Simulation summary

At the PBEsol+SOC level, Ir2Au (Fd-3m, No. 227) (on the lattice of Ni2Au) shows a calculated bandgap of 0.00 eV.
At the DFT (LDA) level, PtAgCu (I4mm, No. 107) shows an average DOS within approximately ±0.2 eV of the Fermi level of 0.406 states/eV per atom.